Relaxed structures from a DFT study of Ni(PF3)4 adsorbed on Ni/Si-terminated NiSi(111) precovered with 3.9 CH3 per nm²

They can include metastable forms and reference structures, such as a clean host or a free molecule. Learned potentials proposed many of the starting structures, and made any amorphous part.

A slab (C6F12H18Ni57P4Si64), relaxed in rev-vdW-DF2 with the first 68 atoms held:
161
Lattice="12.7812 0 0 -2.3901 12.0786 0 0 0 30" pbc="T T F"
Si 12.391 1.375 6
Si 5.402 4.395 6
Si 11.195 7.415 6
Si 4.207 10.434 6
Ni 7.761 0.351 6.214
Ni 0.773 3.371 6.214
Ni 6.566 6.391 6.214
Ni -0.422 9.41 6.214
Si 2.795 2.331 6.349
Si 8.588 5.351 6.349
Si 1.6 8.37 6.349
Si 7.393 11.39 6.349
Si 8.068 2.721 6.425
Si 1.08 5.741 6.425
Si 6.873 8.76 6.425
Si -0.115 11.78 6.425
Ni 10.09 1.681 6.56
Ni 3.102 4.701 6.56
Ni 8.895 7.721 6.56
Ni 1.907 10.74 6.56
Si 5.46 0.657 6.774
Si 11.253 3.677 6.774
Si 4.265 6.697 6.774
Si 10.058 9.716 6.774
Ni 4.741 2.824 7.511
Ni 10.534 5.844 7.511
Ni 3.546 8.863 7.511
Ni 9.339 11.883 7.511
Ni 1.213 1.257 7.78
Ni 7.007 4.277 7.78
Ni 0.018 7.296 7.78
Ni 5.811 10.316 7.78
Si 7.483 0.404 8.517
Si 0.494 3.424 8.517
Si 6.288 6.443 8.517
Si -0.701 9.463 8.517
Ni 8.646 2.4 8.731
Ni 1.658 5.42 8.731
Ni 7.451 8.439 8.731
Ni 0.463 11.459 8.731
Si 10.668 1.36 8.866
Si 3.16 1.75 8.942
Si 3.68 4.379 8.866
Si 8.953 4.77 8.942
Si 9.473 7.399 8.866
Si 1.965 7.789 8.942
Si 2.485 10.419 8.866
Si 7.758 10.809 8.942
Ni 5.182 0.71 9.077
Ni 10.975 3.73 9.077
Ni 3.987 6.749 9.077
Ni 9.78 9.769 9.077
Si 6.345 2.706 9.291
Si -0.643 5.725 9.291
Si 5.15 8.745 9.291
Si -1.838 11.765 9.291
Ni -0.167 1.853 10.028
Ni 5.627 4.873 10.028
Ni -1.362 7.892 10.028
Ni 4.432 10.912 10.028
Ni 9.087 0.286 10.296
Ni 2.099 3.305 10.296
Ni 7.892 6.325 10.296
Ni 0.903 9.345 10.296
Si 8.368 2.453 11.033
Si 1.38 5.472 11.033
Si 7.173 8.492 11.033
Si 0.185 11.512 11.033
Ni 2.537 7.49 11.249
Ni 8.333 10.5 11.231
Ni 3.724 1.44 11.252
Ni 9.514 4.472 11.277
Si 11.539 3.387 11.429
Si 4.562 6.414 11.419
Si 9.827 6.843 11.434
Si 10.357 9.437 11.446
Si 2.839 9.864 11.442
Si 5.741 0.365 11.459
Si 11.026 0.785 11.477
Ni 6.046 2.722 11.54
Si 4.037 3.801 11.469
Ni -2.128 11.792 11.541
Ni -0.93 5.756 11.572
Ni 4.869 8.782 11.567
Si 0.247 7.757 11.75
Si 6.051 10.776 11.748
Si 1.433 1.718 11.766
Si 7.215 4.738 11.765
Ni 0.706 3.918 12.595
Ni 6.498 6.944 12.595
Ni 7.636 0.878 12.715
Ni -0.543 9.936 12.723
Ni 9.919 2.336 12.85
Ni 2.945 5.361 12.826
Ni 8.765 8.399 12.832
Ni 1.759 11.403 12.861
Si 3.379 1.395 13.637
Ni 10.293 6.45 13.619
Si 2.172 7.401 13.632
Ni 3.319 9.466 13.617
Si 7.989 10.441 13.616
Ni 11.542 0.442 13.675
Ni 4.545 3.465 13.677
Si 9.136 4.4 13.656
Si 6.601 2.537 13.823
Si -1.572 11.597 13.835
Ni 1.049 1.719 13.938
Ni 6.83 4.74 13.942
Si -0.564 5.356 13.944
Ni -0.16 7.596 13.899
Si 5.259 8.398 13.94
Ni 5.645 10.636 13.895
Si 11.855 2.833 13.991
Si 4.858 5.86 13.98
Si 10.63 8.747 14.177
Si 3.642 11.761 14.185
Si 9.313 0.557 14.313
Si 2.328 3.655 14.314
Si 8.114 6.703 14.29
Si 1.133 9.618 14.311
C 5.79 0.167 16.033
C 10.348 9.229 16.017
C 7.781 7.004 16.139
H 4.736 0.393 16.244
C 9.197 0.904 16.18
C 2.071 4.011 16.162
H 9.368 9.703 16.169
C 0.988 9.826 16.196
H 6.39 1.041 16.319
H 8.627 1.829 16.359
H 0.999 4.073 16.403
H 2.557 4.96 16.432
H 6.802 6.574 16.404
H 7.764 8.079 16.369
H -1.665 9.923 16.379
H 0.496 10.777 16.456
H 10.215 1.04 16.575
H 10.399 8.311 16.623
H 0.417 8.998 16.641
H 1.994 9.822 16.637
H 8.717 0.077 16.723
H 8.557 6.512 16.744
H 3.715 11.394 16.658
H 2.518 3.203 16.759
F 3.575 7.134 17.2
F 5.135 4.167 17.347
F 5.09 8.933 17.602
F 7.396 4.162 18.099
P 4.451 7.714 18.379
P 5.964 4.573 18.624
F 3.305 8.515 19.118
F 7.843 8.764 19.179
F 5.676 3.281 19.489
Ni 5.672 6.449 19.523
F 8.861 6.635 19.521
P 7.516 7.384 19.874
F 3.303 5.424 21.383
P 4.716 6.127 21.364
F 7.882 7.796 21.355
F 4.363 7.363 22.279
F 5.424 5.234 22.455

A slab (C6F12H18Ni57P4Si64), relaxed in rev-vdW-DF2 with the first 68 atoms held:
161
Lattice="12.7812 0 0 -2.3901 12.0786 0 0 0 30" pbc="T T F"
Si 12.391 1.375 6
Si 5.402 4.395 6
Si 11.195 7.415 6
Si 4.207 10.434 6
Ni 7.761 0.351 6.214
Ni 0.773 3.371 6.214
Ni 6.566 6.391 6.214
Ni -0.422 9.41 6.214
Si 2.795 2.331 6.349
Si 8.588 5.351 6.349
Si 1.6 8.37 6.349
Si 7.393 11.39 6.349
Si 8.068 2.721 6.425
Si 1.08 5.741 6.425
Si 6.873 8.76 6.425
Si -0.115 11.78 6.425
Ni 10.09 1.681 6.56
Ni 3.102 4.701 6.56
Ni 8.895 7.721 6.56
Ni 1.907 10.74 6.56
Si 5.46 0.657 6.774
Si 11.253 3.677 6.774
Si 4.265 6.697 6.774
Si 10.058 9.716 6.774
Ni 4.741 2.824 7.511
Ni 10.534 5.844 7.511
Ni 3.546 8.863 7.511
Ni 9.339 11.883 7.511
Ni 1.213 1.257 7.78
Ni 7.007 4.277 7.78
Ni 0.018 7.296 7.78
Ni 5.811 10.316 7.78
Si 7.483 0.404 8.517
Si 0.494 3.424 8.517
Si 6.288 6.443 8.517
Si -0.701 9.463 8.517
Ni 8.646 2.4 8.731
Ni 1.658 5.42 8.731
Ni 7.451 8.439 8.731
Ni 0.463 11.459 8.731
Si 10.668 1.36 8.866
Si 3.16 1.75 8.942
Si 3.68 4.379 8.866
Si 8.953 4.77 8.942
Si 9.473 7.399 8.866
Si 1.965 7.789 8.942
Si 2.485 10.419 8.866
Si 7.758 10.809 8.942
Ni 5.182 0.71 9.077
Ni 10.975 3.73 9.077
Ni 3.987 6.749 9.077
Ni 9.78 9.769 9.077
Si 6.345 2.706 9.291
Si -0.643 5.725 9.291
Si 5.15 8.745 9.291
Si -1.838 11.765 9.291
Ni -0.167 1.853 10.028
Ni 5.627 4.873 10.028
Ni -1.362 7.892 10.028
Ni 4.432 10.912 10.028
Ni 9.087 0.286 10.296
Ni 2.099 3.305 10.296
Ni 7.892 6.325 10.296
Ni 0.903 9.345 10.296
Si 8.368 2.453 11.033
Si 1.38 5.472 11.033
Si 7.173 8.492 11.033
Si 0.185 11.512 11.033
Ni 2.539 7.49 11.247
Ni 8.334 10.5 11.231
Ni 3.722 1.441 11.252
Ni 9.513 4.472 11.278
Si 11.539 3.387 11.431
Si 4.569 6.417 11.418
Si 9.826 6.843 11.436
Si 10.354 9.434 11.449
Si 2.84 9.863 11.442
Si 5.738 0.365 11.456
Si 11.025 0.785 11.479
Ni 6.047 2.721 11.537
Si 4.039 3.801 11.463
Ni -2.13 11.79 11.54
Ni -0.93 5.756 11.571
Ni 4.87 8.782 11.57
Si 0.247 7.757 11.748
Si 6.052 10.775 11.746
Si 1.432 1.717 11.768
Si 7.213 4.74 11.77
Ni 0.709 3.919 12.592
Ni 6.499 6.948 12.608
Ni 7.634 0.877 12.71
Ni -0.545 9.937 12.723
Ni 2.951 5.364 12.811
Ni 8.764 8.396 12.839
Ni 9.92 2.338 12.854
Ni 1.755 11.402 12.858
Si 3.381 1.398 13.638
Ni 10.295 6.451 13.62
Si 2.172 7.402 13.626
Ni 3.315 9.466 13.619
Si 7.99 10.442 13.616
Ni 11.543 0.445 13.679
Ni 4.554 3.467 13.669
Si 9.139 4.402 13.658
Si 6.612 2.542 13.818
Si -1.563 11.608 13.83
Ni 1.055 1.73 13.947
Ni 6.833 4.744 13.949
Si -0.562 5.355 13.943
Ni -0.159 7.596 13.897
Ni 5.64 10.633 13.889
Si 11.859 2.836 13.994
Si 4.857 5.859 13.983
Si 5.252 8.397 13.95
Si 10.631 8.746 14.177
Si 3.636 11.761 14.179
Si 9.308 0.552 14.306
Si 2.339 3.667 14.299
Si 8.119 6.704 14.313
Si 1.128 9.62 14.31
C 5.761 0.167 16.023
C 10.353 9.238 16.015
C 2.154 4.105 16.138
H 4.699 0.366 16.223
C 9.136 0.858 16.173
C 7.807 6.978 16.171
H 9.34 9.632 16.177
C 0.97 9.821 16.196
H 6.334 1.057 16.315
H 2.415 5.163 16.299
H 8.56 1.779 16.353
H 7.633 8.043 16.385
H -1.713 9.999 16.352
H 1.121 3.937 16.48
H 6.925 6.408 16.499
H 0.505 10.785 16.457
H 10.137 0.981 16.606
H 10.489 8.337 16.635
H 0.368 9.009 16.628
H 1.972 9.78 16.646
H 8.635 0.019 16.677
H 2.832 3.475 16.732
H 3.698 11.404 16.654
H 8.676 6.635 16.752
F 10.529 3.65 17.145
F 12.356 0.624 17.459
F -0.919 5.579 17.59
F 1.867 1.204 17.758
P 11.357 4.28 18.332
P 0.497 1.316 18.536
F 10.145 4.94 19.105
F 1.822 5.685 19.214
Ni -0.072 3.123 19.446
F 0.692 0.063 19.482
F 3.069 3.68 19.553
P 1.637 4.263 19.871
F 10.44 1.775 21.228
P 11.765 2.632 21.256
F 1.904 4.683 21.371
F 11.261 3.792 22.197
F -0.229 1.792 22.334

A slab (C6F12H18Ni57P4Si64), relaxed in rev-vdW-DF2 with the first 68 atoms held:
161
Lattice="12.7812 0 0 -2.3901 12.0786 0 0 0 30" pbc="T T F"
Si 12.391 1.375 6
Si 5.402 4.395 6
Si 11.195 7.415 6
Si 4.207 10.434 6
Ni 7.761 0.351 6.214
Ni 0.773 3.371 6.214
Ni 6.566 6.391 6.214
Ni -0.422 9.41 6.214
Si 2.795 2.331 6.349
Si 8.588 5.351 6.349
Si 1.6 8.37 6.349
Si 7.393 11.39 6.349
Si 8.068 2.721 6.425
Si 1.08 5.741 6.425
Si 6.873 8.76 6.425
Si -0.115 11.78 6.425
Ni 10.09 1.681 6.56
Ni 3.102 4.701 6.56
Ni 8.895 7.721 6.56
Ni 1.907 10.74 6.56
Si 5.46 0.657 6.774
Si 11.253 3.677 6.774
Si 4.265 6.697 6.774
Si 10.058 9.716 6.774
Ni 4.741 2.824 7.511
Ni 10.534 5.844 7.511
Ni 3.546 8.863 7.511
Ni 9.339 11.883 7.511
Ni 1.213 1.257 7.78
Ni 7.007 4.277 7.78
Ni 0.018 7.296 7.78
Ni 5.811 10.316 7.78
Si 7.483 0.404 8.517
Si 0.494 3.424 8.517
Si 6.288 6.443 8.517
Si -0.701 9.463 8.517
Ni 8.646 2.4 8.731
Ni 1.658 5.42 8.731
Ni 7.451 8.439 8.731
Ni 0.463 11.459 8.731
Si 10.668 1.36 8.866
Si 3.16 1.75 8.942
Si 3.68 4.379 8.866
Si 8.953 4.77 8.942
Si 9.473 7.399 8.866
Si 1.965 7.789 8.942
Si 2.485 10.419 8.866
Si 7.758 10.809 8.942
Ni 5.182 0.71 9.077
Ni 10.975 3.73 9.077
Ni 3.987 6.749 9.077
Ni 9.78 9.769 9.077
Si 6.345 2.706 9.291
Si -0.643 5.725 9.291
Si 5.15 8.745 9.291
Si -1.838 11.765 9.291
Ni -0.167 1.853 10.028
Ni 5.627 4.873 10.028
Ni -1.362 7.892 10.028
Ni 4.432 10.912 10.028
Ni 9.087 0.286 10.296
Ni 2.099 3.305 10.296
Ni 7.892 6.325 10.296
Ni 0.903 9.345 10.296
Si 8.368 2.453 11.033
Si 1.38 5.472 11.033
Si 7.173 8.492 11.033
Si 0.185 11.512 11.033
Ni 2.539 7.49 11.247
Ni 8.334 10.5 11.232
Ni 3.722 1.441 11.252
Ni 9.513 4.472 11.278
Si 11.539 3.387 11.431
Si 4.569 6.417 11.418
Si 9.826 6.843 11.436
Si 10.354 9.434 11.449
Si 2.84 9.863 11.442
Si 5.738 0.365 11.457
Si 11.025 0.785 11.478
Ni 6.047 2.72 11.538
Si 4.039 3.801 11.463
Ni -2.13 11.79 11.539
Ni -0.93 5.756 11.571
Ni 4.87 8.782 11.57
Si 0.247 7.757 11.748
Si 6.052 10.775 11.746
Si 1.432 1.717 11.767
Si 7.213 4.74 11.769
Ni 0.709 3.919 12.592
Ni 6.499 6.948 12.609
Ni 7.634 0.877 12.71
Ni -0.545 9.937 12.723
Ni 2.951 5.364 12.812
Ni 8.764 8.396 12.839
Ni 9.92 2.338 12.854
Ni 1.755 11.402 12.858
Si 3.381 1.397 13.637
Ni 10.295 6.451 13.62
Si 2.172 7.402 13.627
Ni 3.315 9.466 13.619
Si 7.99 10.441 13.617
Ni 11.543 0.445 13.678
Ni 4.554 3.467 13.669
Si 9.139 4.402 13.658
Si 6.611 2.541 13.818
Si -1.563 11.608 13.829
Ni 1.055 1.73 13.946
Ni 6.833 4.744 13.949
Si -0.562 5.355 13.942
Ni -0.159 7.596 13.897
Ni 5.641 10.633 13.89
Si 11.859 2.836 13.993
Si 4.858 5.859 13.984
Si 5.252 8.397 13.95
Si 10.631 8.746 14.177
Si 3.637 11.761 14.18
Si 9.309 0.552 14.307
Si 2.339 3.665 14.299
Si 8.119 6.703 14.313
Si 1.128 9.62 14.311
C 5.763 0.167 16.024
C 10.353 9.237 16.016
C 2.15 4.097 16.14
H 4.702 0.375 16.222
C 9.143 0.863 16.174
C 7.808 6.976 16.171
H 9.333 9.61 16.181
C 0.967 9.822 16.196
H 6.343 1.051 16.317
H 2.447 5.144 16.311
H -1.728 10.014 16.348
H 8.576 1.789 16.353
H 7.608 8.038 16.381
H 1.108 3.965 16.468
H 6.941 6.386 16.504
H 0.505 10.787 16.456
H 10.146 0.978 16.604
H 10.509 8.341 16.638
H 0.361 9.012 16.627
H 1.968 9.777 16.648
H 8.635 0.029 16.68
H 2.799 3.44 16.737
H 3.691 11.4 16.654
H 8.687 6.657 16.75
F 10.533 3.671 17.152
F 12.426 0.777 17.395
F -0.954 5.63 17.582
F 1.92 1.224 17.944
P 11.338 4.332 18.337
P 0.484 1.391 18.582
F 10.107 4.98 19.091
F 1.802 5.774 19.167
F 0.516 0.108 19.506
Ni -0.079 3.21 19.471
F 3.059 3.786 19.564
P 1.624 4.37 19.865
F 10.457 1.879 21.296
P 11.775 2.748 21.297
F 1.887 4.834 21.353
F 11.268 3.922 22.22
F -0.204 1.935 22.385

A slab (C6F12H18Ni57P4Si64), relaxed in rev-vdW-DF2 with the first 68 atoms held:
161
Lattice="12.7812 0 0 -2.3901 12.0786 0 0 0 30" pbc="T T F"
Si 12.391 1.375 6
Si 5.402 4.395 6
Si 11.195 7.415 6
Si 4.207 10.434 6
Ni 7.761 0.351 6.214
Ni 0.773 3.371 6.214
Ni 6.566 6.391 6.214
Ni -0.422 9.41 6.214
Si 2.795 2.331 6.349
Si 8.588 5.351 6.349
Si 1.6 8.37 6.349
Si 7.393 11.39 6.349
Si 8.068 2.721 6.425
Si 1.08 5.741 6.425
Si 6.873 8.76 6.425
Si -0.115 11.78 6.425
Ni 10.09 1.681 6.56
Ni 3.102 4.701 6.56
Ni 8.895 7.721 6.56
Ni 1.907 10.74 6.56
Si 5.46 0.657 6.774
Si 11.253 3.677 6.774
Si 4.265 6.697 6.774
Si 10.058 9.716 6.774
Ni 4.741 2.824 7.511
Ni 10.534 5.844 7.511
Ni 3.546 8.863 7.511
Ni 9.339 11.883 7.511
Ni 1.213 1.257 7.78
Ni 7.007 4.277 7.78
Ni 0.018 7.296 7.78
Ni 5.811 10.316 7.78
Si 7.483 0.404 8.517
Si 0.494 3.424 8.517
Si 6.288 6.443 8.517
Si -0.701 9.463 8.517
Ni 8.646 2.4 8.731
Ni 1.658 5.42 8.731
Ni 7.451 8.439 8.731
Ni 0.463 11.459 8.731
Si 10.668 1.36 8.866
Si 3.16 1.75 8.942
Si 3.68 4.379 8.866
Si 8.953 4.77 8.942
Si 9.473 7.399 8.866
Si 1.965 7.789 8.942
Si 2.485 10.419 8.866
Si 7.758 10.809 8.942
Ni 5.182 0.71 9.077
Ni 10.975 3.73 9.077
Ni 3.987 6.749 9.077
Ni 9.78 9.769 9.077
Si 6.345 2.706 9.291
Si -0.643 5.725 9.291
Si 5.15 8.745 9.291
Si -1.838 11.765 9.291
Ni -0.167 1.853 10.028
Ni 5.627 4.873 10.028
Ni -1.362 7.892 10.028
Ni 4.432 10.912 10.028
Ni 9.087 0.286 10.296
Ni 2.099 3.305 10.296
Ni 7.892 6.325 10.296
Ni 0.903 9.345 10.296
Si 8.368 2.453 11.033
Si 1.38 5.472 11.033
Si 7.173 8.492 11.033
Si 0.185 11.512 11.033
Ni 9.527 4.47 11.248
Ni 2.54 7.481 11.23
Ni 3.72 1.452 11.278
Ni 8.322 10.5 11.252
Si 5.746 0.368 11.43
Si 11.555 3.397 11.42
Si 4.032 3.824 11.436
Si 4.561 6.414 11.448
Si 9.828 6.843 11.442
Si 11.026 0.783 11.465
Ni 4.858 8.77 11.537
Si 10.34 9.425 11.457
Si 2.843 9.844 11.476
Ni -2.136 11.78 11.537
Ni 6.057 2.736 11.571
Ni -0.923 5.763 11.571
Si 7.235 4.737 11.749
Si 0.258 7.756 11.748
Si 1.419 1.721 11.769
Si 6.03 10.775 11.765
Ni 7.693 0.9 12.597
Ni 0.706 3.928 12.607
Ni 6.445 6.917 12.718
Ni -0.545 9.936 12.714
Ni 9.938 2.345 12.825
Ni 2.97 5.378 12.837
Ni 8.748 8.385 12.857
Ni 1.736 11.397 12.85
Ni 4.499 3.434 13.621
Si 9.156 4.387 13.627
Ni 10.303 6.45 13.619
Si 2.196 7.423 13.615
Si 7.979 10.452 13.636
Ni 11.545 0.444 13.667
Si 3.345 1.385 13.655
Ni 3.361 9.502 13.673
Si 5.419 8.582 13.827
Si -1.568 11.601 13.818
Ni 1.039 1.725 13.949
Si 6.422 2.34 13.942
Ni 6.828 4.582 13.899
Ni -0.148 7.615 13.895
Ni 5.648 10.782 13.94
Si 11.847 2.842 13.986
Si -0.543 5.378 13.952
Si 3.67 11.894 13.993
Si 4.836 5.73 14.177
Si 10.632 8.743 14.181
Si 9.329 0.631 14.293
Si 2.322 3.687 14.312
Si 8.116 6.611 14.31
Si 1.132 9.614 14.312
C 4.543 6.225 16.012
C 10.393 9.235 16.026
C 9.109 1.02 16.142
H 8.611 1.998 16.236
C 2.009 3.961 16.169
H 3.536 6.64 16.158
C 7.94 6.877 16.186
H 9.345 9.492 16.235
C 1.025 9.968 16.177
H -1.765 10.091 16.315
H 1.832 5.026 16.384
H 5.269 6.969 16.362
H 7.451 7.841 16.395
H 0.465 10.9 16.353
H 1.127 3.389 16.497
H 8.503 0.255 16.649
H 10.102 1.07 16.617
H 4.648 5.32 16.631
H 7.35 6.072 16.645
H 8.938 6.882 16.646
H 2.045 10.097 16.569
H 2.879 3.619 16.75
H 10.68 8.375 16.653
H 0.538 9.15 16.726
F 9.813 4.294 16.9
F 6.683 3.685 17.406
F 11.621 3.31 18.099
F 6.288 1.529 18.338
P 10.208 3.953 18.39
P 6.943 2.902 18.756
F 10.706 5.393 18.812
F 10.875 0.492 19.307
F 6.228 11.838 19.524
Ni 8.85 2.938 19.624
F 5.721 3.484 19.574
P 9.522 0.978 19.957
F 9.815 0.515 21.439
P 8.73 3.947 21.459
F 8.3 5.465 21.473
F 10.022 4.073 22.357
F 7.738 3.422 22.567
